According to r2SCAN meta-GGA, a regular Si-Si bond with added H and Cl near the interface of SiO2 on Si0.75Ge0.25(001) strained to Si (1.6 Å into the Si0.75Ge0.25 from interface 1) (remark: one site in one model; not checked against measurements) has a passivation energy relative to molecular H₂ and Cl₂, E_F at Si₀.₇₅Ge₀.₂₅ mid-gap, negative when exothermic of -0.36 eV and a passivation reaction energy (negative if exothermic) from HCl (Fermi level at mid-gap of Si0.75Ge0.25) of 0.61 eV.